DFT results

1. B$_2$Co$_3$Gd in P6/mmm: r2SCAN meta-GGA NN Co–B separation 2.07 Å, NN Gd–B separation 2.92 Å
2. CGe$_2$Os$_2$Th$_2$ in C2/m: r2SCAN meta-GGA NN Os–C separation 1.89 Å, NN Os–Ge separation 2.50 Å, NN Th–C separation 2.76 Å
3. Sc4Cu3Zn in Pmmm: r2SCAN meta-GGA NN Sc–Cu separation 2.78 Å, NN Sc–Zn separation 2.82 Å
4. Mg$_6$Sc$_5$Y in Immm: r2SCAN meta-GGA NN Sc–Mg separation 3.10 Å, NN Y–Mg separation 3.20 Å
5. Ca$_2$Li$_2$S$_6$U in C2/m: r2SCAN meta-GGA NN U–S separation 2.55 Å, NN Li–S separation 2.56 Å, NN Ca–S separation 2.79 Å
6. PbAl2Se2S2 in Cccm: r²SCAN+rVV10 NN Al–S separation 2.24 Å, NN Al–Se separation 2.40 Å, NN Pb–Se separation 3.16 Å
7. La3Ni4In2 in C2/m: r2SCAN meta-GGA d$_{NN}$(Ni–Ni) 2.51 Å, NN Ni–In separation 2.59 Å, NN La–Ni separation 2.79 Å
8. Ni$_4$Pt$_3$Zn in Pmma: r2SCAN meta-GGA NN Ni–Pt separation 2.54 Å, NN Ni–Zn separation 2.61 Å
9. Ca$_2$FeO$_{12}$Si$_4$Zn in C2: r²SCAN+U NN Si–O separation 1.59 Å, NN Zn–O separation 2.07 Å, NN Fe–O separation 2.09 Å, NN Ca–O separation 2.33 Å
10. C$_8$H$_5$Br$_2$NO$_4$ in P2$_1$/c: r²SCAN+rVV10 NN C–H separation 1.08 Å, NN C–O separation 1.21 Å, NN O–N separation 1.23 Å, d$_{NN}$(C–C) 1.38 Å, NN C–Br separation 1.88 Å
11. IrLaRuSi$_2$ in I$\bar{4}$m2: r2SCAN meta-GGA NN Ir–Si separation 2.39 Å, NN Ru–Si separation 2.39 Å, NN La–Si separation 3.26 Å
12. CuNi$_6$Rh$_5$ in Cmmm: r2SCAN meta-GGA NN Ni–Cu separation 2.56 Å, NN Ni–Rh separation 2.56 Å
13. As$_3$La$_2$Pd$_4$Te in P$\bar{4}$m2: r2SCAN meta-GGA NN Pd–As separation 2.46 Å, NN Pd–Te separation 2.63 Å, NN La–Pd separation 3.28 Å
14. C$_2$H$_{12}$F$_6$N$_2$Si (methylammonium hexafluorosilicate) in Pnnm: r²SCAN+rVV10 NN N–H separation 1.03 Å, NN H–C separation 1.09 Å, NN Si–F separation 1.70 Å
15. AgAl$_2$Pd$_8$ in Immm: r2SCAN meta-GGA NN Pd–Al separation 2.55 Å, d$_{NN}$(Pd–Pd) 2.66 Å, NN Pd–Ag separation 2.72 Å
16. Cu$_{10}$MgO$_{26}$P$_6$ in P$\bar{1}$: r2SCAN meta-GGA NN P–O separation 1.50 Å, NN Cu–O separation 1.85 Å, NN Mg–O separation 2.00 Å